First-principles data

amorphous In-Ga-Zn-O (In:Ga:Zn = 3:2:1), O atom (bonded to 4 In; 3.41 Å from the defect) at an O vacancy (charge +2; the missing O was bonded to 4 In; nearest metals In at 2.2 Å, In at 2.4 Å, In at 2.5 Å, In at 2.5 Å and In at 3.0 Å)
functional: r2SCAN
remark: not checked against measurements; a learned potential made the glass; without the cell's charged background, about 0.2 eV higher per unit of positive charge; with the core hole its sign may differ
initial-state O 1s binding-energy shift (relative to its element's mean in the defect-free film): 0.61 eV
initial-state O 1s binding-energy shift (relative to the same atom without the defect): 0.30 eV

amorphous Ga-Zn-O with Ga:Zn = 5:1, O atom (bonded to 3 Ga; 2.46 Å from the defect) at an O vacancy (charge 0; the missing O was bonded to 1 Ga and 2 Zn; nearest metals Ga at 1.5 Å, Zn at 1.6 Å, Zn at 2.5 Å, Ga at 3.2 Å and Ga at 3.5 Å)
functional: r2SCAN
remark: not checked against measurements; a learned potential made the glass; with the core hole its sign may differ
initial-state O 1s binding-energy shift (relative to its element's mean in the defect-free film): 0.16 eV
initial-state O 1s binding-energy shift (relative to the same atom without the defect): -0.13 eV